Pd4InSi [Pnma, #62], (114) surface; DFT-r2SCAN; workfunction: 4.7 eV
A15 Mo3Ge [Pm-3n, #223], (210) surface; DFT-r2SCAN; workfunction: 4.4 eV
V3C [Cmcm], (021) surface; DFT-r2SCAN; workfunction: 4.3 eV
Ti2Ge [I4/mcm, #140], (332) surface; DFT-r2SCAN; workfunction: 4.2 eV
SrPdIn3 [Pnma], (101) surface; DFT-r2SCAN; workfunction: 3.3 eV
MnIr4 [I4/m, #87], (121) surface; DFT-PBEsol; workfunction: 5.4 eV
Rh2Pb3 [R-3c, #167], (11-23) surface; DFT-r2SCAN; workfunction: 4.0 eV
YPd2B [P6222], (11-22) surface; DFT-r2SCAN; workfunction: 4.0 eV
Ti2ZnAl [P4/mmm, #123], (110) surface; DFT-r2SCAN; workfunction: 4.0 eV
Gd3Os [Pnma, #62], (010) surface; DFT-r2SCAN; workfunction: 2.7 eV
Fe7Ga [I4/mmm, #139], (114) surface; DFT-r2SCAN; workfunction: 4.8 eV
CaIr3B2 [P6/mmm, #191], (30-31) surface; DFT-r2SCAN; workfunction: 4.2 eV
LiAu7Al2 [I4/mmm, #139], (116) surface; DFT-r2SCAN; workfunction: 4.7 eV
Ca2Al3Si [R-3m, #166], (02-21) surface; DFT-r2SCAN; workfunction: 3.5 eV
HfFeAl [Cmcm], (011) surface; DFT-r2SCAN; workfunction: 3.8 eV
full-Heusler Co2TiGe, (211) surface; DFT-r2SCAN; workfunction: 3.9 eV
MoPd8 [I4/mmm, #139], (301) surface; DFT-r2SCAN; workfunction: 5.0 eV
ThAlSi2 [P-3m1, #164], (10-12) surface; DFT-r2SCAN; workfunction: 3.6 eV
NaPd5Si2 [I4/mmm, #139], (101) surface; DFT-r2SCAN; workfunction: 3.6 eV
CaTi2N3 [Immm, #71], (011) surface; DFT-r2SCAN; workfunction: 1.4 eV
Fe2MoAl [Fm-3m], (311) surface; DFT-r2SCAN; workfunction: 4.1 eV
DyMg [Pm-3m, #221], (210) surface; DFT-r2SCAN; workfunction: 3.3 eV
Th2OsSn [P21/m, #11], (001) surface; r2SCAN+rVV10; workfunction: 3.0 eV
V3Ru4Si [R-3m, #166], (11-26) surface; DFT-r2SCAN; workfunction: 4.1 eV
Ta3NiB3 [Cmcm, #63], (112) surface, spin-paired calculation; DFT-r2SCAN; workfunction: 4.3 eV
D019 Mn3Ga [P63/mmc], (30-31) surface; DFT-r2SCAN; workfunction: 4.3 eV
SrIr2GaSi [P4/nmm, #129], (101) surface; DFT-r2SCAN; workfunction: 3.0 eV
Nd2PdAu2 [C2/m, #12], (20-1) surface; DFT-r2SCAN; workfunction: 2.9 eV
FePd5 [Cmmm, #65], (151) surface; DFT-r2SCAN; workfunction: 4.8 eV
Co5Al4Si [P4/mmm, #123], (105) surface; DFT-r2SCAN; workfunction: 4.9 eV
MgRh2Sb [Fm-3m, #225], (331) surface; DFT-r2SCAN; workfunction: 4.0 eV
ZrMn2 [P63/mmc, #194], (0001) surface; DFT-r2SCAN; workfunction: 3.2 eV